## SrRuO₃ (SRO) (Cmcm), Va_O⁰ center (4-fold site), supercell size: 30 atoms
LDA results
greatest distance moved by any host atom: 0.090 Å

## La₂FeAlO₆ (R3̄)
r2SCAN results
remark: not the ground state
largest single-site spin moment (m_max): 3.934 Bohr magnetons